Simulation summary

We ran r²SCAN on the (11-2) SrSi(AsO4)2 surface (C2/m) (O termination above O, from the bulk band edges) and found that its conduction band minimum below the vacuum level is 3.9 eV.